Crystal; Space group; System; Method; a-axis lattice constant [angstrom]; Length of lattice vector b [angstrom]; Unit-cell parameter c [angstrom]; Crystal density [g/cc]; Mean distance to the closest neighbouring atom [angstrom]; Shortest Ni–X distance (X in the first shell) [angstrom]
Ni₃Fe₂Mn; C2/m; uniaxial strain ∥ [100]: -2%; PBEsol; 12.54; 2.477; 4.287; 8.984; 2.428; 2.428